{"compound": "monoclinic CsAuBr2Cl", "space_group": "Cm", "system": "(100)-plane biaxial strain: +1%", "method": "HSE06@PBE", "computed direct band gap [eV]": 0.807}